Simulation summary

With r2SCAN, we obtain for TmSc3(BO3)4 (#2) an effective mass of holes in a direction inclined at 16° to [011] of 2.2 m_e, a mh* (15° from a*) of 2.5 m_e and an effective mass of holes in a direction inclined at 10° to [01−1] of 4.1 m_e.
Calculations on (NH4)2Mg3(HPO4)4·8H2O (#2) with r²SCAN+rVV10 yield a calculated smallest direct gap of 5.83 eV.